DFT results

crystal & space group & case & theory & remark & result \\
\hline
TiSi$_{2}$ & Fddd & vacancy-assisted Pt migration, on Si's site, paired with a vacancy of Si, axes a < b < c, rich limits set by the pure elements or spontaneous vacancies, ignoring other compounds & optB86b-vdW on r2SCAN geometries & the same calculation in r2SCAN missed its lab check; an upper bound; diffusion in real samples may be far faster & activation energy of diffusion with equilibrium vacancies (Ti-rich) 1.94 eV; activation energy of diffusion with equilibrium vacancies (Si-rich) 2.76 eV \\
full-Heusler AlScAu$_{2}$ & - & (111) top surface, current in that plane and perpendicular to [10-1], single crystal with fully diffuse surfaces & r2SCAN + a Boltzmann size-effect model & not checked against measurements; its bulk resistivity comes from a calculation that missed its lab check; the phonons aren't converged; the lattice has imaginary phonons at 295 K in one or more functionals & thin-film resistivity at 295 K (5 nm thick) 55.8 μΩ cm; thin-film resistivity at 295 K (10 nm thick) 48.6 μΩ cm; thin-film resistivity at 295 K (20 nm thick) 45.3 μΩ cm \\
Ru(0001) with 1 ML of H in fcc sites & - & Ru atom (in HO4Ru; bonded to 4 O) of reacted RuO4 (turned into HO4Ru (with H from the slab, on Ru)), coverage 0.99 per nm² & r2SCAN on r2SCAN+rVV10 geometries & other products may be lower & Bader charge of Ru (ground state) 1.88 e; Bader charge of Ru (with the core hole, counting its charge) 1.41 e; adsorbate's gain of Bader electrons with the core hole (which overstates the charge transfer) 1.10 \\
bixbyite In$_{2}$O$_{3}$ & Ia-3 & Ni on the In site (Ni$_\text{In}$), on the In site with 6 O neighbours at a mean 2.18 Å, net spin 1 μB at charge 0 and 2 μB at charge -1 & HISS & the host also self-traps holes; such values missed their lab check & vertical emission energy if radiative (hole capture at charge -1) 0.47 eV; vertical photoionization energy (hole release from charge 0) 2.92 eV \\
a-In–Ga–Zn–O with cation ratio In:Ga:Zn = 1:3:6 & - & Zn atom (bonded to 3 O; 2.72 Å from the defect) at an O vacancy (charge +2; the missing O was bonded to 4 Zn; nearest metals Zn at 2.2 Å, Zn at 2.3 Å, Zn at 2.5 Å, Zn at 2.6 Å and Zn at 2.7 Å) & r²SCAN & such values missed their lab check; a learned potential made the glass & quadrupole coupling C_Q of ⁶⁷Zn 50.3 MHz; field-gradient asymmetry η 0.52 \\
pair of neutral N and Pb atoms in vacuum & - & lowest electronic state found, relative to the separate atoms & scalar-relativistic PBE0 & not checked against measurements; lacks spin-orbit coupling, which matters here & interaction energy (0.8 Å apart) 183.0 eV; interaction energy (0.9 Å apart) 113.3 eV; interaction energy (1 Å apart) 70.67 eV; interaction energy (1.1 Å apart) 43.56 eV; interaction energy (1.2 Å apart) 26.07 eV; interaction energy (1.3 Å apart) 14.79 eV \\
polar orthorhombic (Pca21) Hf0.5Zr0.5O2 with Ga on 6.25% of the cation sites and compensating vacancies on 1.56% of the O sites & - & (001) film at -3% biaxial strain, one quasi-random Hf15Zr15Ga2O63 cell, uniform polarization reversal with oxygen crossing the cation planes, through Pbcm & r2SCAN+rVV10 & - & volume per cation site (at the transition state) 31.93 Å³; computed band gap (at the transition state) 3.80 eV \\
amorphous Al$_{2}$O$_{3}$ with 7.2 OH/nm² & - & reaction C6H5S* + H2 → PhSH + H* at a full inhibitor layer of benzenethiol (bound by PhSH + OH* → C6H5S* + H2O; 2.7 per nm²), 1.11 nm² cell, gas at 10 Pa & transition-state theory on r2SCAN+rVV10 & this method missed its lab check on layers' densities and losses; a higher saddle may lie on the way; includes a surface proton's move; one patch of a glass that a learned potential made; other bonds change too; the loss may only thin the layer; the reference surface relaxed to a lower form; the slab has a lower form & log10 of the net rate per site in s⁻¹, ignoring competing reactions (150 °C) -13.3; log10 of the net rate per site in s⁻¹, ignoring competing reactions (250 °C) -9.9; log10 of the net rate per site in s⁻¹, ignoring competing reactions (350 °C) -7.9; log10 of the net rate per site in s⁻¹, ignoring competing reactions (450 °C) -6.5 \\
hydrogenated amorphous silicon carbide (SiC:H) with 42% H (modelled as Si40C44H60) & - & one H2 molecule, at one cell's bottleneck, in a ring of 11 Si and 11 C atoms, centred 1.59 Å from the nearest atom of the undisturbed glass, closest contact H to H 1.66 Å, at the transition state & r2SCAN+rVV10 & the glass is a bond-switching model & harmonic wavenumber of the guest with the glass held still (highest mode) 4400 cm-1; harmonic wavenumber of the guest with the glass held still (2nd highest mode) 820 cm-1; harmonic wavenumber of the guest with the glass held still (3rd highest mode) 480 cm-1; harmonic wavenumber of the guest with the glass held still (4th highest mode) 410 cm-1; harmonic wavenumber of the guest with the glass held still (5th highest mode) 230 cm-1 \\
gaseous WFCl⁺ & - & cation of: chlorofluorotungsten & ωB97M-V//ωB97X-D3(BJ) & - & ground-state spin multiplicity 4 \\
β-Si$_{3}$N$_{4}$(0001) with 6.0 NH$_{2}$/nm² and 6.0 NH/nm² & - & gain peak (mostly the twist of NH2 bonded to two Si; the lower in wavenumber of 2 such) in the infrared difference spectrum (after less before, reacting groups only, field normal to the surface, 20 cm-1 line width) of the step N-MoF5* + NH3 → N-MoF4(NH2)* + HF (earlier: MoF6 binds at N-H and loses F as HF; one surface proton had also moved), 1.5 nm² cell & r2SCAN+rVV10 & not checked against measurements; the product may have lower forms & infrared intensity gained (per cell, as that of one line of the same height) 140 km/mol \\
gaseous hydrogen peroxide (H2O2) & - & O atom (bonded to H and O; one of 2 alike), isolated molecule & r2SCAN ΔSCF on r2SCAN+rVV10 geometries & - & core-level O 1s binding energy (from the vacuum level, calibrated to one measured line) 540.88 eV; core-level O 1s binding-energy shift (relative to O bonded to 2 H in gaseous H2O) 0.98 eV; initial-state part of the O 1s shift (relative to O bonded to 2 H in gaseous H2O) 1.63 eV; final-state (screening) part of the O 1s shift (relative to O bonded to 2 H in gaseous H2O) -0.65 eV \\
freestanding anatase-phase (I41/amd) TiO$_{2}$ nanosheet with (112) faces and 6 cation layers & - & with 1 H2O taken up on each face per 29 Å² cell & r2SCAN+rVV10 & not checked against measurements & surface stress along the cell's 5.34 Å edge (positive if tensile) -0.67 N/m; surface stress perpendicular to the cell's 5.34 Å edge (positive if tensile) 0.84 N/m; magnitude of the shear surface stress along the cell's 5.34 Å edge 0.00 N/m \\
reaction 2 Co(CO)3(NO)(g) + 1/2 Si2Cl6(g) + 13/2 H2(g) → Co2Si(s) + 6 CO(g) + 3 HCl(g) + 2 NH3(g) + 2 H2O(g) & - & - & r2SCAN+rVV10//rev-vdW-DF2 & this method missed its lab check, putting depositions too far uphill & electronic reaction energy -0.46 eV; reaction free energy with each gas at 1 bar (200 °C) -2.92 eV; reaction free energy with each gas at 1 bar (300 °C) -3.55 eV; reaction free energy with each gas at 1 bar (400 °C) -4.15 eV \\
gas-phase reaction [Sc(NMe2)3]2 → 2 Sc(NMe2)3 & - & - & ωB97M(2)//PBE0-D3(BJ) & not checked against measurements & dissociation enthalpy at 298 K 262.3 kJ/mol \\
polar orthorhombic (Pca21) Hf0.5Zr0.5O2 with Ti on 6.25% of the cation sites & - & (111) film at 0% biaxial strain, one quasi-random Hf15Zr15Ti2O64 cell, uniform polarization reversal through the tetragonal structure & HSE06 on r2SCAN+rVV10 geometries & - & computed band gap (at the transition state) 4.88 eV \\
gas-phase reaction Al(EtCp)Cl2 → Al(cyclo[C(CH2)CHCHCHCH])Cl2 + CH3 & - & - & a collision-limit estimate on CCSD(T)//PBE0-D3(BJ) with Lindemann falloff & not checked against measurements & log10 of an upper bound on the rate constant in s⁻¹ (300 °C, in 100 Pa of N2) -11.3 \\
ScCu2 & I4/mmm & - & TASK & not checked against measurements & Fermi surface area summed over both spins 21.3 Å⁻²; mean Fermi velocity 6.78 ×10⁵ m/s; density of states at the Fermi level 0.326 states/(eV atom) \\
Br⁻ + SeOBr dissociation channel of isolated SeOBr$_{2}$⁻ & - & - & ωB97M-V//ωB97X-D3(BJ) & not checked against measurements & dissociation energy at 0 K 1.28 eV \\
a-In–Ga–Zn–O with cation ratio In:Ga:Zn = 2:1:2 & - & Zn atom (bonded to 4 O; 3.95 Å from the defect) at interstitial H (charge -1; as H on metal; nearest metals In at 1.9 Å, In at 2.0 Å, Zn at 3.1 Å, Zn at 3.3 Å and Zn at 3.5 Å) & r²SCAN & not checked against measurements; a learned potential made the glass; usually not the lowest form at this charge; includes a lasting rearrangement of the glass; without the cell's charged background, about 0.2 eV higher per unit of positive charge; with the core hole its sign may differ & initial-state Zn 1s binding-energy shift (relative to its element's mean in the defect-free film) -0.08 eV; initial-state Zn 1s binding-energy shift (relative to the same atom without the defect) 0.17 eV \\
amorphous SiO$_{2}$ with 4.1 OH/nm² & - & (1,3-cyclohexadiene)(p-cymene)ruthenium adsorbed on a full inhibitor layer of (dimethylamino)trimethylsilane (bound by SiMe3(NMe2) + H* → SiC3H9* + C2H7N; 2.8 per nm²), less one molecule per cell,, 1.45 nm² cell & r2SCAN+rVV10 & not checked against measurements; one patch of a glass that a learned potential made; the slab has a lower form & molecular adsorption energy (negative if bound) -0.90 eV \\
amorphous Y2O3 & - & reaction Y-O + HF → Y-F + H-O of one molecule with one Y-O bond, at one 3.91 Å bond picked for a low transition state, with the attacked Y bonded to 5 O, and the leaving O to 3 Y at angles of 81°, 89° and 136° to the bond & r2SCAN+rVV10 & a learned potential made the glass; other bonds change too; the molecule falls apart with no barrier; the attacked bond doesn't fully break; counted from a lower form of the glass & zero-point correction to the reaction energy (from the free gas and the empty glass) 0.10 eV \\
beta-Ga$_{2}$O$_{3}$ (C2/m) containing 3.2×10²¹ aluminum atoms per cubic centimeter in place of 8.33% of its gallium atoms & - & periodic array of neutral dopants, site beside 6 O, at the undoped r2SCAN lattice, site symmetry m & r²SCAN & not checked against measurements; another form is close in energy, and other methods may prefer it & lattice strain along a if the cell were freed -0.402 %; lattice strain along b if the cell were freed -0.445 %; lattice strain normal to a and b if the cell were freed -0.297 %; linear lattice strain per dopant density -1.20 Å³; computed change in the band gap from the dopants' lattice strain alone 0.090 eV \\
reaction Ni(CH2CHCH)(Cp)* → Ni(Cp)* + CH2CHCH* on Ni-terminated δ-Ni2Si(100) (axes b < a < c) & - & - & r2SCAN+rVV10//rev-vdW-DF2 & the same calculation in rev-vdW-DF2 missed its lab check & activation barrier from the adsorbed reactant 0.40 eV \\